First-principles data

Q: What does optB88-vdW give for triclinic TaNbAs₂P₂ (P1̄) (remark: doubtful: it includes the strain energy of another functional's geometry)?
A: The formation energy is -0.57 eV per atom.

Task: estimate the M06-2X result for tetragonal Ba₂AgCuTe₂F₂ (P4̄m2).
Answer: calculated lowest direct band-gap energy E_dir 5.106 eV

Q: What does HSE06 give for tetragonal Ca₂SrHf₂O₇ (I4/mmm)?
A: The formation energy is -3.29 eV per atom.

Task: estimate the TPSS result for orthorhombic VWCu₂ (Cmmm) (with the lattice vectors of VWIr₂).
Answer: calculated E_gap 0.00 eV